Computed values

| formula | case | theory | remark | result |
|---|---|---|---|---|
| gallium zinc oxide (amorphous, 1 Ga per 1 Zn) | Ga atom (neighbours O at 1.87, 1.88 and 1.90 Å; H at 1.54 Å; nearest metal Zn at 3.08 Å; 1.54 Å from the defect) at an O vacancy holding two H (charge 0; as two H on metals; the missing O was bonded to 2 Ga and 1 Zn; nearest metals Ga at 1.8 Å, Ga at 2.1 Å, Zn at 2.1 Å, Ga at 3.5 Å and Zn at 3.7 Å) | LAK on r2SCAN geometries | such values missed their lab check; a learned potential made the glass | ⁷¹Ga NMR quadrupolar coupling parameter C_Q 32.2 MHz; quadrupolar asymmetry parameter ηQ 0.86 |
| gallium zinc oxide (amorphous, 1 Ga per 5 Zn) | Ga atom (bonded to 4 O; 3.53 Å from the defect) at an O vacancy holding one H (charge -1; as H on metal; the missing O was bonded to 2 Ga and 1 Zn; nearest metals Ga at 1.6 Å, Zn at 2.0 Å, Ga at 2.9 Å, Zn at 3.0 Å and Zn at 3.3 Å) | HSE06 on r2SCAN geometries | such values missed their lab check; a learned potential made the glass; metals trap two of the electrons, and in HSE06 such forms are almost never as stable as charge +1 | ⁷¹Ga NMR quadrupolar coupling parameter C_Q -18.1 MHz |
| am-Ga2O3 | Ga atom (bonded to 4 O; 3.90 Å from the defect) at an O vacancy holding one H (charge +1; as H on metal; the missing O was bonded to 3 Ga; nearest metals Ga at 1.9 Å, Ga at 2.0 Å, Ga at 2.4 Å, Ga at 2.8 Å and Ga at 3.6 Å) | HSE06 on r2SCAN geometries | such values missed their lab check; a learned potential made the glass | ⁷¹Ga NMR quadrupolar coupling parameter C_Q -11.4 MHz |
| gallium zinc oxide (amorphous, 5 Ga per 1 Zn) | Ga atom (neighbours O at 1.89, 1.91, 1.93 and 2.09 Å; H at 1.62 Å; nearest metal Ga at 3.08 Å; 1.62 Å from the defect) at interstitial H (charge -1; as H on metal; nearest metals Ga at 1.6 Å, Ga at 2.3 Å, Ga at 2.8 Å, Ga at 2.9 Å and Zn at 3.0 Å) | HSE06 on r2SCAN geometries | such values missed their lab check; a learned potential made the glass; usually not the lowest form at this charge; the sign means little, as η is near 1 | ⁷¹Ga NMR quadrupolar coupling parameter C_Q 12.6 MHz; quadrupolar asymmetry parameter ηQ 0.91 |
| amorphous 4:1:1 indium-gallium-zinc oxide | Ga atom (bonded to 5 O; 3.98 Å from the defect) at an O vacancy (charge 0; the missing O was bonded to 2 In and 1 Ga; nearest metals Ga at 1.6 Å, In at 1.8 Å, In at 2.5 Å, In at 3.3 Å and In at 3.5 Å) | LAK on r2SCAN geometries | such values missed their lab check; a learned potential made the glass | ⁷¹Ga NMR quadrupolar coupling parameter C_Q -12.3 MHz |
| indium gallium oxide (amorphous, 1 In per 5 Ga) | Ga atom (bonded to 5 O; 2.41 Å from the defect) at an O vacancy with two H 4.0 and 5.8 Å away (charge +2; as one H on metal and a hydroxyl; the missing O was bonded to 3 Ga; the metals nearest to the vacant site are Ga at 2.1 Å, Ga at 2.2 Å, Ga at 2.6 Å, Ga at 2.8 Å and Ga at 3.0 Å) | HSE06 on r2SCAN geometries | such values missed their lab check; a learned potential made the glass; includes a lasting rearrangement of the glass | ⁷¹Ga NMR quadrupolar coupling parameter C_Q -16.8 MHz |
| amorphous 1:3:6 indium-gallium-zinc oxide | Ga atom (bonded to 4 O; 3.47 Å from the defect) at interstitial H (charge -1; as a hydroxyl; nearest metals Zn at 2.2 Å, Zn at 2.4 Å, Ga at 2.4 Å, Zn at 2.7 Å and Zn at 2.8 Å) | LAK on r2SCAN geometries | such values missed their lab check; a learned potential made the glass; metals trap two of the electrons, and in HSE06 such forms are almost never as stable as charge +1; includes a lasting rearrangement of the glass | ⁷¹Ga NMR quadrupolar coupling parameter C_Q 16.1 MHz |
| amorphous 2:1:2 indium-gallium-zinc oxide | Ga atom (bonded to 4 O; 3.54 Å from the defect) at an O vacancy (charge +2; the missing O was bonded to 2 In and 1 Zn; nearest metals In at 2.2 Å, In at 2.3 Å, Zn at 2.5 Å, Zn at 2.9 Å and Ga at 3.5 Å) | LAK on r2SCAN geometries | such values missed their lab check; a learned potential made the glass | ⁷¹Ga NMR quadrupolar coupling parameter C_Q 24.4 MHz |
| amorphous In-Ga-Zn oxide (In:Ga:Zn = 1:3:2) | Ga atom (bonded to 4 O; 3.78 Å from the defect) at interstitial H (charge +1; as a hydroxyl; nearest metals Ga at 2.4 Å, Zn at 2.6 Å, Ga at 2.7 Å, Ga at 2.9 Å and Zn at 3.0 Å) | LAK on r2SCAN geometries | such values missed their lab check; a learned potential made the glass | ⁷¹Ga NMR quadrupolar coupling parameter C_Q 15.5 MHz |
| amorphous 1:4:1 indium-gallium-zinc oxide | Ga atom (bonded to 5 O; 3.36 Å from the defect) at an O vacancy holding one H (charge -1; as H on metal; the missing O was bonded to 1 In, 2 Ga and 1 Zn; nearest metals Ga at 1.7 Å, Zn at 2.1 Å, In at 2.3 Å, Ga at 2.6 Å and Ga at 3.4 Å) | LAK on r2SCAN geometries | such values missed their lab check; a learned potential made the glass; metals trap two of the electrons, and in HSE06 such forms are almost never as stable as charge +1; includes a lasting rearrangement of the glass | ⁷¹Ga NMR quadrupolar coupling parameter C_Q 11.7 MHz |
| indium gallium oxide (amorphous, 1 In per 1 Ga) | Ga atom (bonded to 4 O; to 5 O without the defect; 2.56 Å from the defect) at interstitial H (charge -1; as a hydroxyl; nearest metals Ga at 2.4 Å, In at 2.5 Å, In at 2.6 Å, Ga at 2.6 Å and Ga at 2.8 Å) | LAK on r2SCAN geometries | such values missed their lab check; a learned potential made the glass; it may ionize in a larger cell; metals trap two of the electrons, and in HSE06 such forms are almost never as stable as charge +1; includes a lasting rearrangement of the glass; the sign means little, as η is near 1 | ⁷¹Ga NMR quadrupolar coupling parameter C_Q 13.5 MHz |
| gallium zinc oxide (amorphous, 2 Ga per 1 Zn) | Ga atom (bonded to 4 O; 2.63 Å from the defect) at an O vacancy holding one H (charge +1; as H on metal; the missing O was bonded to 2 Ga and 1 Zn; nearest metals Ga at 2.1 Å, Zn at 2.4 Å, Ga at 2.5 Å, Ga at 2.6 Å and Zn at 3.2 Å) | LAK on r2SCAN geometries | such values missed their lab check; a learned potential made the glass | ⁷¹Ga NMR quadrupolar coupling parameter C_Q 18.5 MHz |
| amorphous In-Ga oxide (In:Ga = 1:2) | Ga atom (bonded to 5 O; to 4 O without the defect; 3.68 Å from the defect) at interstitial H (charge -1; as H on metal; nearest metals Ga at 1.8 Å, In at 2.1 Å, In at 2.4 Å, In at 3.3 Å and Ga at 3.5 Å) | HSE06 on r2SCAN geometries | such values missed their lab check; a learned potential made the glass; usually not the lowest form at this charge; includes a lasting rearrangement of the glass | ⁷¹Ga NMR quadrupolar coupling parameter C_Q 23.2 MHz |
| indium gallium oxide (amorphous, 2 In per 1 Ga) | Ga atom (bonded to 5 O; 2.81 Å from the defect) at an O vacancy holding two H (charge 0; as two H on metals; the missing O was bonded to 2 In and 2 Ga; nearest metals In at 1.9 Å, Ga at 2.1 Å, In at 2.1 Å, Ga at 2.9 Å and Ga at 3.4 Å) | r²SCAN | such values missed their lab check; a learned potential made the glass; includes a lasting rearrangement of the glass | ⁷¹Ga NMR quadrupolar coupling parameter C_Q -20.7 MHz; quadrupolar asymmetry parameter ηQ 0.40 |
| amorphous In-Ga-Zn oxide (In:Ga:Zn = 1:2:1) | Ga atom (bonded to 5 O at 1.83 to 2.08 Å), defect-free, quenched sample 6 | r²SCAN | such values missed their lab check; a learned potential made the glass | ⁷¹Ga NMR quadrupolar coupling parameter C_Q -19.4 MHz; quadrupolar asymmetry parameter ηQ 0.81 |
| amorphous 3:2:1 indium-gallium-zinc oxide | Ga atom (bonded to 5 O at 1.84 to 2.00 Å), no defects, quench #6 | HSE06 on r2SCAN geometries | such values missed their lab check; a learned potential made the glass | ⁷¹Ga NMR quadrupolar coupling parameter C_Q -16.2 MHz |
| reduced-density amorphous InGaZnO4 (ρ = 5.24 g cm⁻³) | Ga atom (bonded to 4 O; 3.85 Å from the defect) at interstitial H (charge +1; as a hydroxyl; nearest metals Ga at 2.4 Å, In at 2.6 Å, Zn at 2.7 Å, Ga at 2.9 Å and Zn at 3.4 Å) | r²SCAN | such values missed their lab check; a learned potential made the glass | ⁷¹Ga NMR quadrupolar coupling parameter C_Q 14.1 MHz; quadrupolar asymmetry parameter ηQ 0.55 |
| amorphous In-Ga-Zn oxide (In:Ga:Zn = 2:3:1) | Ga atom (bonded to 4 O at 1.81 to 1.89 Å), defect-free, quenched sample 3 | r²SCAN | such values missed their lab check; a learned potential made the glass | ⁷¹Ga NMR quadrupolar coupling parameter C_Q -16.1 MHz; quadrupolar asymmetry parameter ηQ 0.36 |
| gallium zinc oxide (amorphous, 1 Ga per 2 Zn) | Ga atom (bonded to 6 O; 3.99 Å from the defect) at an O vacancy holding one H (charge +1; as H on metal; the missing O was bonded to 2 Ga and 1 Zn; nearest metals Zn at 1.9 Å, Ga at 2.0 Å, Ga at 2.4 Å, Zn at 3.2 Å and Ga at 3.3 Å) | r²SCAN | such values missed their lab check; a learned potential made the glass | ⁷¹Ga NMR quadrupolar coupling parameter C_Q -19.5 MHz; quadrupolar asymmetry parameter ηQ 0.53 |
| amorphous 3:1:2 indium-gallium-zinc oxide | Ga atom (neighbours O at 1.82, 1.87, 1.88, 1.93 and 2.21 Å; nearest metal Ga at 2.97 Å; 2.5 Å from the defect) at interstitial H (charge +1; as a hydroxyl; nearest metals In at 2.5 Å, Ga at 2.5 Å, In at 2.6 Å, In at 2.7 Å and Zn at 2.8 Å) | r²SCAN | such values missed their lab check; a learned potential made the glass | ⁷¹Ga NMR quadrupolar coupling parameter C_Q 18.5 MHz; quadrupolar asymmetry parameter ηQ 0.12 |
| indium gallium oxide (amorphous, 3 In per 1 Ga) | Ga atom (bonded to 4 O; 3.00 Å from the defect) at interstitial H (charge +1; as a hydroxyl; nearest metals Ga at 2.5 Å, In at 2.5 Å, Ga at 2.7 Å, In at 2.7 Å and Ga at 3.0 Å) | r²SCAN | such values missed their lab check; a learned potential made the glass; includes a lasting rearrangement of the glass | ⁷¹Ga NMR quadrupolar coupling parameter C_Q 12.2 MHz; quadrupolar asymmetry parameter ηQ 0.36 |
| amorphous In-Ga-Zn oxide (In:Ga:Zn = 2:1:3) | Ga atom (bonded to 4 O; to 5 O without the defect; 2.28 Å from the defect) at an O vacancy (charge +2; the missing O was bonded to 1 In, 1 Ga and 2 Zn; nearest metals Zn at 2.2 Å, Ga at 2.3 Å, Zn at 2.4 Å, In at 2.6 Å and Zn at 3.4 Å) | HSE06 on r2SCAN geometries | such values missed their lab check; a learned potential made the glass | ⁷¹Ga NMR quadrupolar coupling parameter C_Q 18.3 MHz |